Simulation summary

Compound  Space group  System  Theory  Result
rock-salt InAs  -  In-site Cd, sublattice concentration 1/16  GGA-PBEsol  density of states within about 0.4 eV of the Fermi level 0.552 states/eV per atom
monoclinic MoSi2O6  C2/c  -  r²SCAN  volume 11.3 Å³/atom
CaZrO3  R3c  (11-20) surface, 8.4 Å film  HSEsol  ionization potential 6.96 eV
rhombohedral KLi2Au3P2  R-3m  -  r²SCAN  hole mass (harmonic mean over directions) 0.189 m_e; highest zone-centre vibration of the computed cell 380.6 cm⁻¹
monoclinic PdTi  P21/m  -  r²SCAN  density of states within about 0.4 eV of the Fermi level 1.020 states/eV per atom
NiAgCu2In2  P3m1  -  r²SCAN  density of states within about 0.2 eV of the Fermi level 0.292 states/eV per atom
triclinic VS2N3Cl2  P-1  neutral N-site vacancy (next to 1 S and 1 V), cell size N_atoms = 32  SCAN+rVV10  net spin moment of the cell 1 μB; largest spin moment on one atom 1.164 μB
YNi2Ge  -  (10-10) film, thickness ≈ 10 Å, indices referred to the ordered cell  GGA-PBEsol  density of states within about 0.2 eV of the Fermi level 0.671 states/eV per atom
rhombohedral HfZr2Ti5N8  R3m  -  PET-OMat-S (machine-learned potential)  bulk modulus 253 GPa
tetragonal YFeSi  P4/nmm  -  rev-vdW-DF2  computed band gap 0.00 eV
tetragonal Fe13Co2Pt  P4/mmm  -  HSE06  net spin moment of the cell 40.78 μB; largest spin moment on one atom 3.077 μB
tetragonal Sr3Mg4La  P4/mmm  Sr-site Na (8-fold site), sublattice concentration 1/12  GGA-PBEsol  density of states within about 0.4 eV of the Fermi level 0.926 states/eV per atom